Calculated properties

A neutral tantalum antisite on the niobium site in TiTa5Nb2 [I4/mmm, tetragonal] (32-atom cell, from the pure elements) was studied in vdW-DF2 (remark: doubtful: it includes the strain energy of another functional's geometry), where its E_f equals 0.02 eV.
A neutral lanthanum self-interstitial in La9In3N2 [P-3m1, trigonal] (28-atom cell, from the pure elements) was studied in PET-OMAD-S (machine-learned potential), where its E_f equals 1.56 eV.
A neutral vanadium self-interstitial in Ta4V2C3 [P3m1, trigonal] (36-atom cell, from the pure elements) was studied in DFT (PBEsol), where its E_f equals 4.66 eV.
Within HSE06 hybrid DFT, a neutral nitrogen vacancy defect (next to 2 Hf and 4 Zr) in HfZrCN [P4mm, tetragonal] (48-atom cell, from the pure elements) (remark: doubtful: it includes the strain energy of another functional's geometry) is found to have an E_f of 3.37 eV.
A neutral selenium vacancy defect in Ge7S3SeTe3 [P1, triclinic] (70-atom cell, from the pure elements) was studied in optB88-vdW (remark: doubtful: it includes the strain energy of another functional's geometry), where its E_f equals 1.07 eV.
Within HSE06+D3(BJ), a neutral antimony vacancy defect (site 1 of 5) in BiSb5Se6Te3 [P1, triclinic] (30-atom cell, from the pure elements) (remark: doubtful: it includes the strain energy of another functional's geometry) is found to have an E_f of 2.45 eV.
Within HSE06 hybrid DFT, a neutral O vacancy in Li3BaTa4O12 [Im-3] (40-atom cell, from the pure elements) (remark: doubtful: it includes the strain energy of another functional's geometry) is found to have an E_f of 6.73 eV.
Within PET-MAD-S 1.6 (machine-learned potential), a neutral calcium antisite on the gold site in BaCaAu2 [Fm-3m, cubic] (32-atom cell, from the pure elements) is found to have an E_f of 1.84 eV.
Within LAK, a neutral interstitial hydrogen atom in SrRhO6At [P312, trigonal] (27-atom cell, from the pure elements) (remark: doubtful: it includes the strain energy of another functional's geometry) is found to have an E_f of 2.50 eV.
A neutral hydrogen self-interstitial in Cs2LiMnH6 [P-3, trigonal] (30-atom cell, from the pure elements) was studied in HSE06 hybrid DFT (remark: doubtful: it includes the strain energy of another functional's geometry), where its E_f equals 0.67 eV.
A neutral boron antisite on the gallium site (site 1 of 2) in Ga2Al2BAs5 [R3m, rhombohedral] (40-atom cell, from the pure elements) was studied in DFT (PBEsol), where its E_f equals 1.33 eV.
A neutral Ge vacancy (site 1 of 2) in GeSi3 [P31m] (72-atom cell, Si-rich) was studied in r2SCAN meta-GGA (remark: doubtful), where its E_f equals 3.75 eV.
A neutral nickel vacancy defect in MnRuNiAl [F-43m, cubic] (32-atom cell, from the pure elements) was studied in DFT (PBEsol), where its E_f equals 1.97 eV.
Within rMS-RPBEl, a neutral Te-on-S antisite (site 3 of 3) in Ga2TeS [Cm] (36-atom cell, from the pure elements) (remark: doubtful: it includes the strain energy of another functional's geometry) is found to have an E_f of 0.68 eV.
A neutral Mg interstitial in Mg7TiH16 [Fm-3m] (24-atom cell, from the pure elements) was studied in TPSS (remark: doubtful: it includes the strain energy of another functional's geometry), where its E_f equals 2.95 eV.
A neutral P vacancy (site 4 of 7) in In7GaP7Sb [Cm] (32-atom cell, from the pure elements) was studied in AM05 (remark: doubtful: it includes the strain energy of another functional's geometry), where its E_f equals 2.04 eV.
Within HSE06 hybrid DFT, a neutral zirconium vacancy defect (site 1 of 2) in Hf4Zr3N7 [C2/m, monoclinic] (42-atom cell, from the pure elements) (remark: doubtful: it includes the strain energy of another functional's geometry) is found to have an E_f of 2.43 eV.
Within optB88-vdW, a neutral Se vacancy (site 2 of 2) in Pb4Se3Te [Cmmm] (32-atom cell, from the pure elements) is found to have an E_f of 2.44 eV.
A neutral calcium vacancy defect (12-fold site) in Ca2La2Ru [P4/mmm, tetragonal] (30-atom cell, from the pure elements) was studied in r2SCAN meta-GGA, where its E_f equals 0.86 eV.
A neutral tungsten vacancy defect (site 3 of 3) in V2W3CN4 [P3m1, trigonal] (40-atom cell, from the pure elements) was studied in r²SCAN+SOC (remark: doubtful: it includes the strain energy of another functional's geometry), where its E_f equals -1.67 eV.
Within r2SCAN meta-GGA, a neutral sulfur vacancy defect (next to 1 Ta and 2 Ti) in TiSnTaS6 [Cm, monoclinic] (27-atom cell, from the pure elements) (remark: doubtful: it includes the strain energy of another functional's geometry) is found to have an E_f of 2.55 eV.
A neutral silicon vacancy defect (8-fold site) in Nb5Si4 [P6_3/mcm, hexagonal] (36-atom cell, Nb-rich) was studied in r²SCAN+SOC (remark: doubtful: it includes the strain energy of another functional's geometry), where its E_f equals -1.47 eV.
Within DFT (PBEsol), a neutral palladium antisite on the lanthanum site in BaLaPd2Sb2 [P-3m1, trigonal] (24-atom cell, from the pure elements) (remark: doubtful: a reported test of magnetic order or of stability may not show what is said of it) is found to have an E_f of 3.98 eV.
Within SevenNet-l3i5 (machine-learned potential), a neutral Rh vacancy (11-fold site) in ZrRh3Ge2 [P63/mmc] (36-atom cell, from the pure elements) is found to have an E_f of 1.47 eV.
A neutral interstitial oxygen atom in SrRu2SiP [I4mm, tetragonal] (25-atom cell, from the pure elements) was studied in MS-PBEl (remark: doubtful: it includes the strain energy of another functional's geometry), where its E_f equals -3.31 eV.
Within DFT (PBEsol), a neutral rhodium vacancy defect (14-fold site) in Rh3In4 [R-3m, rhombohedral] (28-atom cell, Rh-rich) is found to have an E_f of 0.86 eV.
Within DFT (PBEsol), a neutral Ta vacancy (site 1 of 3) in Ta6MoC7 [C2/m] (42-atom cell, from the pure elements) is found to have an E_f of 4.07 eV.
A neutral magnesium antisite on the strontium site in SrMgPd5P2 [P4/mmm, tetragonal] (36-atom cell, from the pure elements) was studied in r²SCAN-L (remark: doubtful: it includes the strain energy of another functional's geometry), where its E_f equals 1.62 eV.
Within HSE06 hybrid DFT, a neutral interstitial hydrogen atom in Co5Se8 [I-4m2, tetragonal] (26-atom cell, Se-rich) (remark: doubtful: it includes the strain energy of another functional's geometry) is found to have an E_f of -0.10 eV.
A neutral mercury antisite on the zinc site in CdHg2ZnTe4 [R3m, rhombohedral] (32-atom cell, from the pure elements) was studied in SevenNet-l3i5 (machine-learned potential), where its E_f equals 0.51 eV.
Within r2SCAN meta-GGA, a neutral indium antisite on the thallium site in TlInSb4 [P6/mmm, hexagonal] (36-atom cell, from the pure elements) is found to have an E_f of 0.26 eV.
A neutral tin vacancy defect (4-fold site) in Ca2Pt4ZnSn3 [P-4m2, tetragonal] (30-atom cell, from the pure elements) was studied in r2SCAN meta-GGA, where its E_f equals 2.18 eV.